DFT results

rhombohedral Ga3In3Se8 (space group R-3m), Ga_Se^0 center (next to 1 Ga and 3 In), 28-atom cell / r2SCAN meta-GGA / DOS near E_F (about ±0.4 eV) 0.226 states/eV per atom